Calculated properties

Q: What does r2SCAN+rVV10 shifted to the HSE06 gap give for monoclinic AuCsSe3 in C2/c, no. 15?
A: The long-wavelength refractive index is 2.63, the optical dielectric constant is 6.89, the index of refraction n for 589 nm light is 3.17, the long-wavelength Δn is 0.381, the birefringence Δn at 589 nm is 0.673 and the threshold energy for direct absorption of 1 per micrometer is 2.09 eV.